First-principles data

With hybrid DFT (HSE06), we obtain for the (100) surface of Pt4Ni5 [I4/mmm] (7.8 Å film) (remark: doubtful: it includes the strain energy of another functional's geometry) a surface energy of 1.70 J/m².

Calculations on a sheet of Hf2ZrS2Se4 [C2/m] (1 layer) with HSE06+D3 yield a cleavage energy Ecl of 0.24 J/m².

Calculations on Hf_Sc in Sc3C2 [R-3c, rhombohedral] (1/18 substitution) with DFT (r2SCAN) yield a cell parameter a of 5.715 angstrom, a c-axis length of 16.14 angstrom, a mean dopant–neighbour distance over the 4 closest atoms of 2.288 angstrom and a volume change per atom of -0.140 %.

With r2SCAN+SOC, we obtain for the (11-20) surface of SrYPt2P2 [P-3m1] (8.2 Å film) a DOS within ~0.2 eV of EF of 0.548 states/eV per atom.

With hybrid DFT (HSE06), we obtain for a (11-20)-oriented ScRbTe2 surface [P6_3/mmc, hexagonal] (d_slab = 10.6 Å) a surface energy of 0.36 J/m².

Calculations on a (110)-oriented Pb2SeTe surface [P2/m, monoclinic] (d_slab = 3.8 Å) with hybrid DFT (HSE06) yield an E_vac − E_VBM of 4.46 eV.

With r2SCAN+D3(BJ)-ATM, we obtain for neutral v_As in Ga4NP2As [P3m1, trigonal] (32-atom simulation cell) a DOS within ~0.4 eV of EF of 0.094 states/eV per atom.

Calculations on RuHf2Si2 [C2/m, monoclinic] with AM05 yield a DOS within ~0.4 eV of EF of 0.488 states/eV per atom.

Calculations on neutral v_Mg in Mg2GeSi2O8 [C2/m, monoclinic] (26-atom host supercell, chemical potentials taken from the elemental phases) with PET-OMat-S+D3(BJ) (machine-learned potential) yield an energy of formation of 8.78 eV.

With vdW-DF2, we obtain for a (010)-oriented Ca3Sr2Ba4 surface [C2/m, monoclinic] (d_slab = 9.3 Å) a vacuum work function of 1.08 eV.

With hybrid DFT (HSE06), we obtain for a (100)-oriented SnNb2Hf surface [P2_1/m, monoclinic] (d_slab = 8.5 Å) a DOS within ~0.2 eV of EF of 0.663 states/eV per atom.

Calculations on a (11-20)-oriented NaKPH surface [P3m1, trigonal] (d_slab = 7.4 Å) with hybrid DFT (HSE06) yield a CBM depth below vacuum of 1.97 eV.

With optB86b-vdW, we obtain for Mo substituting for Al in WAlO4 [C2/m] (1 in 8) (remark: doubtful: the cells may differ in a second way, such as a distortion that only some of them made, so their differences needn't come from the stated change) a calculated largest eigenvalue gap in the neighborhood of the Fermi level of 0.458 eV and a calculated gap between the highest occupied and lowest unoccupied levels of 0.000 eV.

With DFT (PBEsol), we obtain for Cd_Bi in BiCu2LaO2Se2 [P4mm, tetragonal] (1/4 substitution) a substitutional energy of 0.69 eV.

Calculations on the (11-20) surface of PtNi2Si3 [R3m] (3.7 Å film) with SevenNet-l3i5 (machine-learned potential) (remark: doubtful: the cells may differ in a second way, such as a distortion that only some of them made, so their differences needn't come from the stated change) yield a surface energy of 1.20 J/m².

With hybrid DFT (HSE06), we obtain for a neutral Se-on-S antisite (site 2 of 3) in a sheet of NbWS3Se (36-atom cell, from the pure elements) (remark: doubtful: it includes the strain energy of another functional's geometry) an energy of formation of 0.27 eV.

Calculations on Cd_Sc (site 3 of 3) in GaIn2Sc3N6 [Pm, monoclinic] (1/12 substitution) with BEEF-vdW (remark: doubtful: it includes the strain energy of another functional's geometry) yield a substitutional energy of 5.94 eV.

With hybrid DFT (HSE06), we obtain for neutral Va_V (next to 8 V) in RuV2 [P-3m1, trigonal] (supercell of 36 atoms, under vanadium-rich conditions) (remark: doubtful: it includes the strain energy of another functional's geometry) an energy of formation of 2.90 eV.

Calculations on ZrTiSe4 [P2/m] with optB88-vdW yield a DOS within ~0.4 eV of EF of 0.265 states/eV per atom.

With DFT (r2SCAN), we obtain for neutral v_Pd (site 2 of 4) in Pd9ZrY2 [P4/mmm, tetragonal] (24-atom simulation cell) a mean outward displacement of first-shell atoms from the defect site of -0.014 angstrom and a maximum displacement of a host atom from its unrelaxed position of 0.075 angstrom.

Calculations on Cu4MgP2 [P4_2/mnm, tetragonal] with DFT (r2SCAN) yield a volume per atom of 13.5 A^3/atom.

With DFT (PBEsol), we obtain for a (010)-oriented Al3NiRh2Zr2Hf surface [Amm2, orthorhombic] (d_slab = 6.1 Å) a calculated band-gap energy of 0.00 eV.

With DFT (r2SCAN), we obtain for neutral v_Te in Na6OTe2 [P-3m1, trigonal] (27-atom host supercell, chemical potentials taken from the elemental phases) an energy of formation of 4.34 eV.

Calculations on a (010)-oriented In2Zn4Zr3 surface [C2/m, monoclinic] (d_slab = 4.4 Å) with DFT (r2SCAN) yield a vacuum work function of 4.31 eV.

Calculations on TaNb3Ru12 [Im-3m] with optB88-vdW (remark: doubtful: it includes the strain energy of another functional's geometry) yield an E_mix (ref. NbRu3 and TaRu3, both Pm-3m) of -0.710 meV per atom.

With DFT (PBEsol), we obtain for Se_S (next to 2 Mn and 1 Ta) in a sheet of Mn2TaS6 (1/18 substitution) (remark: doubtful: the result may have an error that comes from the set-up or the analysis) a vacuum work function of 5.49 eV.

With MS-B86bl, we obtain for a (10-10)-oriented Ga2ZnY3 surface [P-3m1, trigonal] (d_slab = 12.9 Å) a vacuum work function of 3.13 eV.

Calculations on Pd2Eu5 [C2/c, monoclinic] with PET-OMat-S (machine-learned potential) yield a lowest optical phonon frequency at Γ (imaginary shown as negative) of 33.90 1/cm.

Calculations on Ba_Ca (next to 8 Ge and 4 Pt) in PtCa2Ge3 [P6/mmm, hexagonal] (1/8 substitution) with DFT (r2SCAN) yield a cell parameter a of 8.498 angstrom, a c-axis length of 4.324 angstrom, a mean dopant–neighbour distance over the 12 closest atoms of 3.343 angstrom and a volume change per atom of 3.324 %.

With N12, we obtain for PdNi2Si4 [R-3m] a DOS within ~0.2 eV of EF of 0.278 states/eV per atom.

With DFT (PBEsol), we obtain for neutral Mn_Ge (site 2 of 8) in MnY4Ge8 [Pmm2, orthorhombic] (26-atom simulation cell) (remark: doubtful) a mean outward displacement of first-shell atoms from the defect site of -0.284 angstrom and a maximum displacement of a host atom from its unrelaxed position of 0.363 angstrom.

With DFT (r2SCAN), we obtain for a (110)-oriented GaNiRuMn surface [F-43m, cubic] (d_slab = 4.1 Å) a net magnetic moment μ of 1.03 μB/atom.